a-SiO2 with 4.1 surface OH sites per nm², band of the O-H stretch of OH bonded to Si (one mode per cell) at the reacting site after the step O-H* + O-MoCl4* → (O)2MoCl3* + HCl (earlier: MoCl5 binds at O-H and loses Cl as HCl), 1.5 nm² cell; GGA-PBEsol (remark: one small patch, and a learned potential made the glass; the product may have lower forms); average interatomic distance in the bonds that stretch: 0.970 Å
Si (001) (2×1 phase, H-capped elsewhere), band of the antisymmetric B-H stretch of BH2 bonded to Ge and Si (one mode per cell) at the reacting site after the step BH3(g) → BH2* + H* (at the two atoms of one dimer (bare Si and bare Ge)), 2.4 nm² cell; rev-vdW-DF2 (remark: the product may have lower forms); average interatomic distance in the bonds that stretch: 1.211 Å